A neutral vacancy on the Ni sublattice (site 1 of 3) in NbNi7 (space group P-6m2) (24-atom supercell) was studied in r2SCAN+SOC (remark: doubtful: the average over energy may be far from the value at the Fermi level itself, and can even change the other way), where its average DOS within approximately ±0.4 eV of the Fermi level equals 1.353 states/eV per atom.